At the DFT (r2SCAN) level, an O atom (bonded to 1 In and 3 Zn; 2.91 Å from the defect) at interstitial H (charge -1; as H on metal; nearest metals Zn at 1.7 Å, Zn at 1.7 Å, In at 3.2 Å, In at 3.2 Å and Zn at 3.5 Å) in amorphous multicomponent oxide with In, Ga and Zn cations in a mole ratio of 2:1:2 (remark: such values missed their lab check; a learned potential made the glass; usually not the lowest form at this charge) shows a ¹⁷O quadrupolar coupling constant C_Q of -2.85 MHz and a quadrupole asymmetry parameter η of 0.52.

At the r²SCAN on HSE06 geometries level, niobium substituting for aluminum ($\mathrm{Nb_{Al}}$) in α-alumina (charge -1, spin 3/2, about C3 symmetry, nucleus: Al with 6 O at 1.81 to 1.98 Å, 3.55 Å from the atom with the most spin, mean of 3 alike) shows a ²⁷Al quadrupolar coupling constant of -4.34 MHz and a Voronoi spin population of the atom of 0.004 electrons.

At the RPBE//rev-vdW-DF2 level, the reaction TiCpCl3* → TiCpCl2* + Cl* on Al-terminated γ-TiAl(110) precovered with 17.5 Al per nm² (1.37 nm² of surface per periodic cell) (remark: it binds differently on the clean surface; the clean surface's value is doubtful) shows a transition-state destabilization relative to the clean surface, both energies referenced to the gas (positive = less stable) of 0.02 eV.

At the optB86b-vdW on r²SCAN geometries level, chromium diffusion via vacancies in tetragonal Al$_3$Ru$_2$ (space group I4/mmm) (substituting for Al, as a complex with a vacant Al site) shows a μ(Cr) at the transition state of 1.13 μB.

According to HISS + one-dimensional multiphonon theory with HSE06 coupling, the vacancy–titanium complex ($\mathrm{V_{In}}$–$\mathrm{Ti_{In}}$) in cubic indium oxide (on In bonded to 6 O at 2.18 Å on average and In bonded to 6 O at 2.19 Å on average, magnetization 2 μB per cell at charge +2 and 1 μB per cell at charge +1) (remark: the same atoms are lower as another defect; the host also self-traps holes; the repulsion is overstated; such values missed their lab check badly, and real capture can be far faster) has a direct nonradiative multiphonon hole capture cross section at room temperature, initial charge state +1 of 1.7e-20 cm².

According to PBE0-D3(BJ)//ωB97X-D3(BJ), the metathesis reaction CoCl$_2$ + SiH$_2$I$_2$ → CoClI + SiH$_2$ClI in the gas phase (remark: not checked against measurements) has a ΔH$_{act}$ at 298 K (quartet PES, separated reactants as zero) of 0.2 kJ mol⁻¹.

At the rev-vdW-DF2 level, the reaction RuF5(g) + 5/6 Al(CH3)3(g) → Ru(s) + 5/6 AlF3(g) + 5/2 CH3F(g) (remark: this method missed its lab check, putting depositions too far uphill) shows a ΔE$_{rxn}$ (electronic) of -6.40 eV, a Gibbs free energy change at 200 °C for gaseous reactants and products each at 1 bar of -6.96 eV, a Gibbs free energy change at 300 °C for gaseous reactants and products each at 1 bar of -7.09 eV and a Gibbs free energy change at 400 °C for gaseous reactants and products each at 1 bar of -7.22 eV.

At the r²SCAN+rVV10//rev-vdW-DF2 level, NH2NH adsorbed on Rh(111) precovered with 9.9 CO per nm² (1.01 nm² cell) (remark: the same calculation in rev-vdW-DF2 missed its lab check on clean surfaces; the slab's lower magnetic state isn't used) shows a formation energy ΔE$_f$ with respect to gaseous NH$_3$ and H$_2$ of 0.37 eV and a shift in adsorption energy vs. the clean surface (positive if weaker) of -0.05 eV.

According to r²SCAN on r²SCAN+rVV10 geometries, one He atom in amorphous MgAl2O4 (at one cell's lowest site, centred 2.67 Å from the nearest atom of the undisturbed glass, closest contact He to O 2.69 Å) (remark: not checked against measurements; a learned potential made the glass) has an E$_{sol}$ (vs. free gas, < 0 if bound) of 0.09 eV.

At the ωB97M-V//r²SCAN+rVV10 level, the reaction Zr* + 4 F* + Hacac(g) → Zr vacancy + ZrF3(acac)(g) + HF(g) at a top Zr atom (originally bonded to 6 F; already out on the surface, 6.4 Å from its lattice site) on fluorinated m-ZrO$_2$($\bar{1}$11) with 18.0 F/nm² (1.33 nm² supercell with the surface rebuilt) (remark: r2SCAN+rVV10 missed its lab check on which materials etch; the surface has many rebuilt forms, and lower ones may exist; the surface is metastable, as it has a lower form) shows a ΔE$_{overall}$ per atom removed of 2.23 eV.

At the r²SCAN+rVV10 level, a free-standing HfO$_2$ slab (parent phase: polar orthorhombic Pca21, orientation: (111), cation layers: 6) (polar axis c, with 1 × (OH⁻ added on the positive face and H⁺ added on the negative face), doped with 1 Ti for Hf per 45 Å² cell, dopants in the outermost cation layer at the polarization's negative face) (remark: not checked against measurements) shows a mean CN_eff(Ti) of 5.3, a ⟨d$_{bond}$⟩ of Ti of 1.976 Å, an average Bader charge of Ti of 2.31 e and an average bond vector change in regions remote from the dopants of 0.00 Å.

At the PBEsol ΔSCF on r²SCAN geometries level, a Zr atom (bonded to 5 O at 2.08 to 2.18 Å, 1 F at 2.24 Å and 1 N at 2.73 Å; bonded to the added F; 2.7 Å into the amorphous ZrO2 from the electrode's outer plane) at F on O's site (1.9 Å into the amorphous ZrO2 from the electrode's outer plane) in a stack of a-ZrO$_2$ between two TiN(001) contacts (5.2 extra O/nm²) (remark: atoms' shifts narrowly missed their lab check; one small model of the interface; a final state screened by an electron from the metal, up to 1 eV under the poorly screened one; the shift's zero is unsure by a few tenths of an eV) shows a Zr 3d BE shift (reference: mean peak position in defect-free amorphous ZrO$_2$, 3–5.5 Å from the metal) of 0.31 eV, an initial-state Zr 3d binding-energy shift with respect to the mean peak position 3–5.5 Å from the metal in amorphous ZrO$_2$ without the defect of 0.53 eV and a final-state binding-energy shift ΔE$_{final}$ of Zr 3d w.r.t. the site average in pristine a-ZrO$_2$ at a distance of 3 to 5.5 Å from the metal of -0.22 eV.

According to HSE06-D3(BJ)//r²SCAN+rVV10, the reaction ZrCp(NMe2)3 → Zr(C5H5)(NMe2)2* + NMe2* (dissociative adsorption) on clean wurtzite ZnO(10$\bar{1}$0) surface (cell cross-section 1.34 nm² parallel to the surface) (remark: r2SCAN+rVV10 missed its lab check on barriers; a higher saddle may lie on the way; a lower path may exist; crowded by its periodic images; the saddle covers only a later part of the step) has a barrier height referenced to the adsorbed state of 0.83 eV and an apparent barrier referenced to separated reactants of -2.33 eV.

According to hybrid DFT (HSE06), the vacancy–fluorine complex ($\mathrm{V_{O}}$–$\mathrm{F_{O}}$) in polar orthorhombic hafnium oxide (space group Pca2$_1$) (charge 0, spin 1/2, on the O site with 3 Hf at a mean 2.10 Å and the O site with 4 Hf at a mean 2.18 Å, about C1 symmetry, nucleus: F with 3 Hf at 2.13 to 2.33 Å, part of the defect, 2.33 Å from the atom with the most spin) (remark: the electron may be partly the host's own; in a test radical the isotropic part was over 25% off the all-electron value) has a ¹⁹F hyperfine A-tensor eigenvalue with the smallest absolute value of 136 MHz, a principal value of A(¹⁹F) with the second-largest magnitude of 136 MHz, a principal value of A(¹⁹F) with the largest magnitude of 199 MHz and a core spin-polarization component of the ¹⁹F isotropic HFCC of -10.6 MHz.

At the DFT (r2SCAN) level, yttrium substituting for magnesium ($\mathrm{Y_{Mg}}$) in cubic Zn$_7$MgSe$_8$ (space group F$\bar{4}$3m) (ordered alloy) shows a nearest-neighbor Y-Se distance (charge state +1) of 2.69 Å and a distance of the Y atom from the lattice site, charge +1 of 0.04 Å.

At the r²SCAN+rVV10 level, a slab model of the tetragonal ZrO$_2$ (101) surface (P42/nmc, free-standing, 6 cation layers) (indexed on a 3.6 × 3.6 × 5.2 Å cell, with 2 H2O taken up on each face, doped with 2 N for O and 1 O vacancy per 45 Å² cell, dopants in the second cation layer) (remark: not checked against measurements; includes a lasting rearrangement of the host; sensitive to the arrangement of H; the k-mesh can miss a band edge) shows a vacuum level on the side nearer the dopants minus the valence band edge energy of 5.84 eV, an E$_{vac}$ − E$_{VBM}$ at the far surface of 6.37 eV, an electron affinity (EA) at the face closest to the dopants of 1.97 eV, a surface electron affinity on the side of the slab furthest from the dopant atoms of 2.50 eV and a computed energy band gap (counting any surface states) of 3.9 eV.

At the DFT (r2SCAN) level, an additional C atom in a-Ru$_{80}$P$_{20}$ (one cell, ground-state site, nearest neighbors Ru at 2.06, 2.07, 2.07, 2.11, 2.19 and 2.20 Å) (remark: a learned potential made the glass) shows a frequency of the lowest of three localized C vibrations with the host held fixed of 434 cm^-1, a frequency of the second-lowest of the three carbon vibrational modes with the host held fixed of 513 cm^-1 and a vibration frequency of the stiffest of the three carbon modes in a static host of 553 cm^-1.

According to rev-vdW-DF2, solid V(C8H7F3NO2)3 (C8H7F3NO2 has SMILES Cc1nc(C=C([O-])C(F)(F)F)oc1C) (molecular solid, space group: P21/c, formula units per primitive cell: 4) has a volumetric mass density of 1.657 g/cm^3 and a unit-cell length along the unique axis of 17.121 Å.

At the HISS level, a regular Si-O bond near the interface of amorphous La2O3 on amorphous SiO2 (2.7 Å into the amorphous SiO2 from interface 1, total charge 0, reaction: Si-O + HCl → Si-Cl + H-O) (remark: one path at one site in one model; may include a change elsewhere in the stack; not checked against measurements) shows a relative energy of the initial state (zero: separated neutral site and HCl gas molecule) of -0.05 eV, an E$_{TS}$ relative to neutral site + HCl(g) of 3.09 eV and a final-state energy relative to the isolated neutral site and gas-phase HCl of -0.69 eV.

According to r²SCAN-D4//ωB97X-D3(BJ), the gas-phase dissociative ionization e⁻ + WO2(NEt2)2 → WO(NEt2)2⁺ + O + 2 e⁻ (remark: not checked against measurements) has a thermochemical onset at 0 K of 13.35 eV.

According to TASK, Al on Si's site near the interface of SiO2 on the polar faces of Al0.25Ga0.75N (5.9 Å into the amorphous SiO2 from interface 1, the metal face, (0001), of Al0.25Ga0.75N against SiO2, at a site bonded to 4 O) (remark: one site in one model; shallow levels aren't counted) has a charge state with the lowest formation energy at every Fermi level in the Al$_{0.25}$Ga$_{0.75}$N gap of -1 e.

At the RPBE on rescaled r²SCAN geometries level, a free-standing wire, 0.8 nm across and running along [110], of cubic ScAl$_2$ (space group Fd$\bar{3}$m) (15-atom Al$_{10}$Sc$_5$ repeat unit, axial transport at 300 K) (remark: not checked against measurements) shows a Sharvin conductance at a Fermi-level offset of -0.2 eV of 2.21 G₀, a Sharvin conductance at a Fermi-level offset of -0.1 eV of 2.33 G₀, a Sharvin conductance at a Fermi-level offset of +0.1 eV of 1.62 G₀ and a Sharvin conductance at a Fermi-level offset of +0.2 eV of 2.68 G₀.

According to rev-vdW-DF2, SiCl$_4$/Mo$_3$Si(110) (Si termination, N(CH$_3$)$_2$ precoverage 3.7 nm⁻²) (1.35 nm² of surface per periodic cell) (remark: this method missed its lab check on clean surfaces; the search may have missed a lower arrangement of the layer) has an adsorption energy (negative values indicate binding) of -0.31 eV and a shift in adsorption energy vs. the clean surface (positive if weaker) of 0.13 eV.

At the PW6B95-D3(BJ)//ωB97X-D3(BJ) level, the gas-phase abstraction W((CH3)3CN)2(N(CH3)2)2 + H → W(CH3C(CH2)(CH3)N)((CH3)3CN)(N(CH3)2)2 + H2 (remark: the same calculation in ωB97M-V missed its lab check on transition metals' reaction enthalpies) shows an enthalpy change from reactants to products at 298 K of -4.9 kJ mol⁻¹.